Calculated properties

With r²SCAN, we obtain for an O atom (bonded to 4 In; 2.81 Å from the defect) at an O vacancy (charge 0; the missing O was bonded to 2 In and 1 Zn; nearest metals Zn at 1.6 Å, In at 1.9 Å, In at 1.9 Å, Ga at 3.3 Å and Zn at 3.6 Å) in amorphous InGaZnO4 (cooled at 3 K/ps) (remark: not checked against measurements; a learned potential made the glass; with the core hole its sign may differ) an initial-state O 1s core-level binding energy shift relative to the O average in the defect-free film of 0.07 eV and a defect-induced initial-state shift in the O 1s binding energy of the same atom of 0.05 eV.
Calculations on an O atom (bonded to 2 In and 2 Zn; 3.76 Å from the defect) at an O vacancy holding two H (charge +2; as one H on metal and a hydroxyl; the missing O was bonded to 1 In and 3 Zn; nearest metals Zn at 1.8 Å, In at 2.0 Å, Zn at 2.4 Å, Zn at 2.4 Å and In at 3.6 Å) in a-InGaZnO (In:Ga:Zn = 5:1:6) with r²SCAN (remark: not checked against measurements; a learned potential made the glass; includes a lasting rearrangement of the glass; without the cell's charged background, about 0.2 eV higher per unit of positive charge; with the core hole its sign may differ) yield an initial-state O 1s core-level binding energy shift relative to the O average in the defect-free film of 0.11 eV and a defect-induced initial-state shift in the O 1s binding energy of the same atom of 0.04 eV.
With r²SCAN, we obtain for an O atom (bonded to 2 In and 2 Zn; 3.13 Å from the defect) at an O vacancy (charge +2; the missing O was bonded to 3 In and 1 Zn; nearest metals In at 2.4 Å, In at 2.4 Å, In at 2.5 Å, Zn at 2.5 Å and Zn at 3.2 Å) in a-InGaZnO (In:Ga:Zn = 4:1:1) (remark: not checked against measurements; a learned potential made the glass; without the cell's charged background, about 0.2 eV higher per unit of positive charge; with the core hole its sign may differ) an initial-state O 1s core-level binding energy shift relative to the O average in the defect-free film of 0.01 eV and a defect-induced initial-state shift in the O 1s binding energy of the same atom of 0.18 eV.
Calculations on an O atom (of a hydroxyl; neighbours Ga at 1.86 Å (which has 4 O), In at 2.11 Å (5 O); H at 0.994 Å; 0.99 Å from the defect) at interstitial H (charge -1; as a hydroxyl; nearest metals Ga at 2.4 Å, In at 2.4 Å, Ga at 2.6 Å, Ga at 2.7 Å and Ga at 3.3 Å) in a-InGaZnO (In:Ga:Zn = 1:4:1) with r²SCAN (remark: not checked against measurements; a learned potential made the glass; metals trap two of the electrons, and in HSE06 such forms are almost never as stable as charge +1; includes a lasting rearrangement of the glass; without the cell's charged background, about 0.2 eV higher per unit of positive charge; with the core hole its sign may differ) yield an initial-state O 1s core-level binding energy shift relative to the O average in the defect-free film of 0.82 eV and a defect-induced initial-state shift in the O 1s binding energy of the same atom of 1.57 eV.
With r²SCAN, we obtain for an O atom (bonded to 1 In and 2 Ga; 3.49 Å from the defect) at an O vacancy (charge +2; the missing O was bonded to 1 In and 2 Ga; nearest metals Ga at 2.2 Å, In at 2.6 Å, Ga at 3.0 Å, Zn at 3.4 Å and In at 3.5 Å) in amorphous In-Ga-Zn oxide (In:Ga:Zn = 1:3:2) (remark: not checked against measurements; a learned potential made the glass; includes a lasting rearrangement of the glass; without the cell's charged background, about 0.2 eV higher per unit of positive charge; with the core hole its sign may differ) an initial-state O 1s core-level binding energy shift relative to the O average in the defect-free film of 0.13 eV and a defect-induced initial-state shift in the O 1s binding energy of the same atom of -0.11 eV.
With r²SCAN, we obtain for an O atom (bonded to 1 In and 2 Ga; 2.94 Å from the defect) at an O vacancy holding two H (charge +2; as one H on metal and a hydroxyl; the missing O was bonded to 1 In, 1 Ga and 2 Zn; nearest metals Zn at 1.7 Å, Ga at 2.0 Å, Zn at 2.1 Å, In at 3.0 Å and Ga at 3.4 Å) in amorphous In-Ga-Zn oxide (In:Ga:Zn = 3:1:2) (remark: not checked against measurements; a learned potential made the glass; includes a lasting rearrangement of the glass; without the cell's charged background, about 0.2 eV higher per unit of positive charge; with the core hole its sign may differ) an initial-state O 1s core-level binding energy shift relative to the O average in the defect-free film of 0.32 eV and a defect-induced initial-state shift in the O 1s binding energy of the same atom of -0.04 eV.
With r²SCAN, we obtain for an O atom (bonded to 3 In and 1 Ga; 3.45 Å from the defect) at interstitial H (charge +1; as a hydroxyl; nearest metals Ga at 2.4 Å, In at 2.6 Å, Ga at 2.9 Å, In at 3.0 Å and In at 3.2 Å) in amorphous In-Ga oxide (In:Ga = 1:1) (remark: not checked against measurements; a learned potential made the glass; without the cell's charged background, about 0.2 eV higher per unit of positive charge; with the core hole its sign may differ) an initial-state O 1s core-level binding energy shift relative to the O average in the defect-free film of 0.10 eV and a defect-induced initial-state shift in the O 1s binding energy of the same atom of -0.02 eV.